First-principles data

La2Pd2PAsO2 (P4mm, No. 99)
functional: r2SCAN meta-GGA
a-axis length: 4.201 Å
lattice constant c: 8.314 Å

RuIrO4 (Cmmm, No. 65), substitutional Cl impurity at the O site (Cl_O) (next to 2 Ir and 1 Ru), on 1 of 16 sublattice sites
functional: r2SCAN meta-GGA
a-axis length: 6.552 Å
cell length b: 6.335 Å
lattice constant c: 3.164 Å
⟨dNN⟩ (dopant site, 3-fold coordination): 2.197 Å
volume change per atom: 4.229 %

KTlCdSnTe4 (I222)
functional: HSE06 hybrid DFT
a-axis length: 7.349 Å
cell length b: 8.633 Å
lattice constant c: 8.705 Å
mass per unit volume: 5.923 g/cm^3
average nearest-neighbor distance: 3.003 Å
minimum interatomic distance: 2.770 Å

Si2Te2I (P-1), P substituting for Si (next to 1 Si and 3 Te), 1 in 12
functional: rVV10
a-axis length: 6.937 Å
cell length b: 7.493 Å
lattice constant c: 7.690 Å
⟨dNN⟩ (dopant site, 4-fold coordination): 2.572 Å
volume change per atom: -1.084 %

Sr2Au3Ga4Sb (C222), In substituting for Ga (site 1 of 3), 1 in 12
functional: r2SCAN meta-GGA
a-axis length: 6.359 Å
cell length b: 6.418 Å
lattice constant c: 11.07 Å
⟨dNN⟩ (dopant site, 4-fold coordination): 2.754 Å
volume change per atom: 1.305 %

Cd2Hg3Se2Te3 (Cm)
functional: GGA-PBEsol
a-axis length: 7.768 Å
cell length b: 4.508 Å
lattice constant c: 18.52 Å
mass per unit volume: 7.067 g/cm^3
average nearest-neighbor distance: 2.719 Å
mean nearest-neighbour (NN) distance of tellurium for a coordination number of 4: 2.797 Å

MgCd6Se3Te4 (R3m, No. 160), substitutional Bi impurity at the Cd site (Bi_Cd) (site 5 of 6), on 1 of 18 sublattice sites
functional: r2SCAN meta-GGA
a-axis length: 4.530 Å
lattice constant c: 77.08 Å
⟨dNN⟩ (dopant site, 4-fold coordination): 3.028 Å
volume change per atom: 1.544 %

PoSbBr (P3m1, No. 156)
functional: r²SCAN+D3(BJ)
a-axis length: 4.255 Å
lattice constant c: 6.471 Å
mass per unit volume: 6.720 g/cm^3
average nearest-neighbor distance: 3.055 Å
mean interlayer spacing ⟨d⟩: 6.471 Å

HfWSi (Pnma, No. 62), substitutional Zn impurity at the Si site (Zn_Si), on 1 of 8 sublattice sites
functional: r2SCAN meta-GGA
a-axis length: 6.919 Å
cell length b: 3.491 Å
lattice constant c: 8.204 Å
⟨dNN⟩ (dopant site, 9-fold coordination): 2.702 Å
volume change per atom: 0.450 %

Sr5Ga9 (R-3m, No. 166)
functional: r2SCAN meta-GGA
a-axis length: 5.781 Å
lattice constant c: 34.60 Å

NbRuPt2 (P4/mmm), Cu substituting for Pt, 25% Cu
functional: r2SCAN meta-GGA
a-axis length: 3.807 Å
lattice constant c: 4.083 Å
⟨dNN⟩ (dopant site, 12-fold coordination): 2.758 Å
volume change per atom: -2.276 %

HfTi3Al2 (P-3m1), Nb substituting for Hf, 1 in 6
functional: r2SCAN meta-GGA
a-axis length: 4.595 Å
lattice constant c: 5.626 Å
⟨dNN⟩ (dopant site, 14-fold coordination): 2.966 Å
volume change per atom: -0.618 %

Co3AgCu2 (Cm), Ru substituting for Co (next to 4 Ag, 5 Co and 3 Cu), 1 in 18
functional: GGA-PBEsol
a-axis length: 13.30 Å
cell length b: 2.569 Å
lattice constant c: 4.456 Å
⟨dNN⟩ (dopant site, 12-fold coordination): 2.598 Å
volume change per atom: 0.929 %

Y3Sc3In2N8 (R-3m), O substituting for N (site 3 of 4), 1 in 24
functional: r2SCAN meta-GGA
a-axis length: 3.328 Å
lattice constant c: 64.45 Å
⟨dNN⟩ (dopant site, 6-fold coordination): 2.379 Å
volume change per atom: -0.112 %

Ni4ZnAl (C2/m), Au substituting for Ni (next to 3 Al, 7 Ni and 2 Zn), 1 in 24
functional: r2SCAN meta-GGA
a-axis length: 8.445 Å
cell length b: 2.610 Å
lattice constant c: 6.818 Å
⟨dNN⟩ (dopant site, 12-fold coordination): 2.600 Å
volume change per atom: 1.995 %

TiTaC2 (P2/m, No. 10), substitutional vanadium impurity at the Ti site (site 2 of 2), on 1 of 6 sublattice sites
functional: r2SCAN meta-GGA
a-axis length: 5.374 Å
cell length b: 3.108 Å
lattice constant c: 7.610 Å
⟨dNN⟩ (dopant site, 6-fold coordination): 2.164 Å
volume change per atom: -0.909 %